Simulation summary

r²SCAN+rVV10 predicts that amorphous 49.5Nb2O5-33.9Ta2O5-16.5HfO2 (mol%) (remark: a learned potential made the glass) has an electronic dielectric constant of 4.38 and a static dielectric constant of 23.7.
r²SCAN+rVV10 predicts that amorphous 63.3SnO2-11.1In2O3-15.6SiO2-10ZnO (mol%) (remark: a learned potential made the glass) has an electronic dielectric constant of 3.96 and a static dielectric constant of 14.1.
r²SCAN+rVV10 predicts that amorphous 69.8ZrO2-26TiO2-4.2Ta2O5 (mol%) (remark: a learned potential made the glass) has an electronic dielectric constant of 5.00 and a static dielectric constant of 24.5.
r²SCAN+rVV10 predicts that amorphous 44.2Y2O3-22.5Lu2O3-33.3HfO2 (mol%) (remark: a learned potential made the glass) has an electronic dielectric constant of 4.02 and a static dielectric constant of 19.1.
r²SCAN+rVV10 gives amorphous 85SiO2·15MgO (remark: a learned potential made the glass) an electronic dielectric constant of 2.21 and a static dielectric constant of 4.45.
r²SCAN+rVV10 gives amorphous 48Ta2O5-14.6Al2O3-29.3ZrO2-8.1SiO2 (mol%) (remark: a learned potential made the glass) an electronic dielectric constant of 3.99 and a static dielectric constant of 15.6.
r²SCAN+rVV10 gives amorphous 95HfO2·5ZrO2 (remark: a learned potential made the glass) an electronic dielectric constant of 4.43 and a static dielectric constant of 20.2.
r²SCAN+rVV10 predicts that amorphous 68B2O3-17Y2O3-15P2O5 (mol%) (remark: a learned potential made the glass) has an electronic dielectric constant of 2.55 and a static dielectric constant of 6.05.
r²SCAN+rVV10 predicts that amorphous 40.8In2O3-35.2SiO2-23.9MgO (mol%) (remark: a learned potential made the glass) has an electronic dielectric constant of 3.58 and a static dielectric constant of 11.6.
r²SCAN+rVV10 gives amorphous 66.7In2O3·33.3WO3 (remark: a learned potential made the glass) an electronic dielectric constant of 4.28 and a static dielectric constant of 16.3.
r²SCAN+rVV10 gives amorphous 51HfO2·49TiO2 (remark: a learned potential made the glass) an electronic dielectric constant of 5.04 and a static dielectric constant of 25.0.
r²SCAN+rVV10 gives amorphous Si58C19O7H16 (mass density 2.292 g cm⁻³) (remark: a learned potential made the glass) an electronic dielectric constant of 9.68 and a static dielectric constant of 12.5.
r²SCAN+rVV10 predicts that amorphous 25Ga2O3-45SnO2-30ZnO (mol%) (remark: a learned potential made the glass) has an electronic dielectric constant of 4.03 and a static dielectric constant of 13.5.
r²SCAN+rVV10 predicts that amorphous 76.5SiO2-16B2O3-7.4Li2O (mol%) (remark: a learned potential made the glass) has an electronic dielectric constant of 2.28 and a static dielectric constant of 4.56.
r²SCAN+rVV10 gives amorphous 53.2Al2O3-38.7HfO2-8.1Y2O3 (mol%) (remark: a learned potential made the glass) an electronic dielectric constant of 3.31 and a static dielectric constant of 11.6.
r²SCAN+rVV10 predicts that amorphous 70.8SnO2-12.4Ga2O3-16.9ZnO (mol%) (remark: a learned potential made the glass) has an electronic dielectric constant of 4.18 and a static dielectric constant of 15.7.
r²SCAN+rVV10 gives amorphous 60.8Al2O3-33.3HfO2-5.8Y2O3 (mol%) (remark: a learned potential made the glass) an electronic dielectric constant of 3.23 and a static dielectric constant of 11.9.
r²SCAN+rVV10 gives amorphous 81TiO2-10.7Nb2O5-8.3Al2O3 (mol%) (remark: a learned potential made the glass) an electronic dielectric constant of 5.14 and a static dielectric constant of 27.6.
r²SCAN+rVV10 gives amorphous Hf0.64Sc0.28Al0.08O1.279N0.361 (remark: a learned potential made the glass) an electronic dielectric constant of 4.84 and a static dielectric constant of 21.2.
r²SCAN+rVV10 gives amorphous Al0.38Y0.32Si0.3O1.348N0.201 (remark: a learned potential made the glass) an electronic dielectric constant of 3.21 and a static dielectric constant of 10.5.
r²SCAN+rVV10 gives amorphous 60.1SiO2-16.8La2O3-13.3Nb2O5-9.8Al2O3 (mol%) (remark: a learned potential made the glass) an electronic dielectric constant of 3.25 and a static dielectric constant of 12.9.
r²SCAN+rVV10 predicts that amorphous Si25Sb7Te68 (remark: a learned potential made the glass) has an electronic dielectric constant of 9.97 and a static dielectric constant of 14.8.
r²SCAN+rVV10 predicts that amorphous 24.2Nb2O5-41HfO2-34.8ZrO2 (mol%) (remark: a learned potential made the glass) has an electronic dielectric constant of 4.72 and a static dielectric constant of 21.5.
r²SCAN+rVV10 predicts that amorphous Ge38As7Se55 (remark: a learned potential made the glass) has an electronic dielectric constant of 9.34 and a static dielectric constant of 17.2.
r²SCAN+rVV10 predicts that amorphous Al0.6Hf0.28Si0.12O0.78N0.613 (remark: a learned potential made the glass) has an electronic dielectric constant of 4.13 and a static dielectric constant of 13.1.
r²SCAN+rVV10 gives amorphous La53Ta27Al15Hf5 oxide (remark: a learned potential made the glass) an electronic dielectric constant of 3.97 and a static dielectric constant of 21.0.
r²SCAN+rVV10 predicts that amorphous In38Al29Sn17Ga16 oxide (remark: a learned potential made the glass) has an electronic dielectric constant of 3.84 and a static dielectric constant of 13.8.
r²SCAN+rVV10 gives amorphous Si68Mg32 oxide (remark: a learned potential made the glass) an electronic dielectric constant of 2.41 and a static dielectric constant of 5.99.
r²SCAN+rVV10 gives amorphous B63N7H30 (mass density 1.746 g cm⁻³) (remark: a learned potential made the glass) an electronic dielectric constant of 5.98 and a static dielectric constant of 7.57.
r²SCAN+rVV10 gives amorphous 66.4In2O3-20.6Al2O3-13.1ZnO (mol%) (remark: a learned potential made the glass) an electronic dielectric constant of 4.12 and a static dielectric constant of 15.3.
r²SCAN+rVV10 predicts that amorphous Sb31As13Se56 (remark: a learned potential made the glass) has an electronic dielectric constant of 10.6 and a static dielectric constant of 26.8.
r²SCAN+rVV10 predicts that amorphous 58.8PbO-17.6Bi2O3-23.5TeO2 (mol%) (remark: a learned potential made the glass) has an electronic dielectric constant of 5.06 and a static dielectric constant of 23.8.